orthorhombic WPd$_4$Au (space group Pmmm)
functional: SevenNet-0 (machine-learned potential)
cell volume per atom: 15.8 A^3/atom

rhombohedral Na$_3$Bi$_3$ZrS$_8$ (space group R-3m)
functional: mBEEF
remark: doubtful
directional harmonic mean hole mass ⟨1/m$_h$*⟩⁻¹: 0.542 m0

trigonal BaMg$_2$SbBi (space group P3m1), tellurium dopant on an antimony site, on 1 of 9 sublattice sites
functional: r²SCAN
substitutional energy: -0.11 eV

rhombohedral Pd$_3$NiSe$_6$ (space group R3), sulfur dopant on a selenium site (site 1 of 2), on 1 of 24 sublattice sites
functional: LDA
remark: doubtful: it includes the strain energy of another functional's geometry
substitutional energy: -0.12 eV

In2TeMoO8 (space group Cmmm), (010) surface, 10.4 Å film
functional: MACE-MPA-0 (machine-learned potential)
surface energy σ: 0.54 J m-2

orthorhombic ordered CaCu$_4$Sb$_{1.5}$As$_{0.5}$ (space group Amm2)
functional: GGA-PBEsol
formation energy: -0.27 eV atom⁻¹

trigonal TiSi$_2$C$_3$ (space group P3m1)
functional: r2SCAN0
calculated largest gap near E$_F$: 2.759 eV
calculated E$_{LUMO}$ − E$_{HOMO}$: 2.759 eV

orthorhombic Y$_2$PdCuAl$_4$ (space group Amm2)
functional: PET-OMAD-S (machine-learned potential)
bulk elastic modulus: 88 GPa

orthorhombic Na$_3$Ca$_2$TaO$_6$ (space group Fddd), sulfur dopant on an oxygen site (site 1 of 2), on 1 of 12 sublattice sites
functional: HSE06
substitutional energy: 3.15 eV

Pd4Au5 (space group I4/mmm), (110) surface, 12.0 Å film
functional: r2SCAN+D3(BJ)-ATM
surface energy σ: 1.56 J m-2

ferruccite (sodium fluoborate), (100) surface plane, 6.8 Å thin film
functional: HSE06@PBE
calculated direct band gap: 10.18 eV

Cs4AuBr3 (space group Cmmm), neutral Au-on-Br antisite (site 2 of 2), 32-atom cell
functional: DD-RSH-CAM
calculated largest gap near E$_F$: 4.977 eV
calculated E$_{LUMO}$ − E$_{HOMO}$: 4.977 eV

Hf2AsP (space group R3m)
functional: r²SCAN
electronic DOS in a window of about ±0.2 eV centered on the Fermi energy: 0.129 states/eV per atom

Sr4Zr4O11 (space group P1), neutral Zr vacancy (site 3 of 4), 38-atom cell
functional: HSE06
average displacement of first-nearest-neighbor atoms away from the defect site: 0.524 angstrom
maximum change in position of a host atom: 2.751 angstrom

PdAg (space group P-6m2)
functional: r²SCAN
formation energy: -0.07 eV atom⁻¹

Mg$_3$PtPd, (001)-oriented slab, ~9 Å slab cut parallel to {110} of the tetragonal parent structure, with Li occupying the outermost Mg sites
functional: GGA-PBEsol
electron work function: 3.69 eV